{"compound": "Cs2MoCl4Br2", "space_group": "I4/mmm", "method": "PBEsol", "mean atomic volume [Å3/atom]": 30.7}
{"compound": "HfAgGa2", "space_group": "P4/mmm", "method": "SCAN", "mean atomic volume [Å3/atom]": 16.9}